Task: estimate the r2SCAN+rVV10 result for Pm-3m LaZn(111) grown on P6<sub>3</sub>/mmc MoTe<sub>2</sub>(0001) (remark: this method failed a lab check: work of separation).
Answer: work of separation 0.964 J/m²

Q: What does r2SCAN+rVV10 with HSE06 band edges give for a P4/mmm K<sub>2</sub>PdCl<sub>4</sub>(100)/Fm-3m SrF<sub>2</sub>(111) junction?
A: The valence offset (film less substrate) is 2.96 eV and the conduction offset (film less substrate) is -3.06 eV.